Ta2NbVO10 (space group Amm2), neutral V interstitial, 28-atom cell | HSE06 hybrid DFT (remark: doubtful) | largest spin moment on one atom: 1.565 μB